Simulation summary

r2SCAN gives Hg$_{3}$Hf$_{5}$ (No. 140) a bulk elastic modulus of 126 GPa.
r2SCAN predicts that Cd$_{3}$HgTe$_{4}$ (No. 121) has a bulk elastic modulus of 40 GPa.